clean Ge(001)-2×1, neutral Se atom on Ge's site, 1.28 nm² cell | r²SCAN+rVV10 (remark: includes a rearrangement of the surface; the dopant has lost some of that site's bonds) | mean length of the Se atom's bonds to the host (in the fourth atomic layer (under a dimer row)): 2.43 Å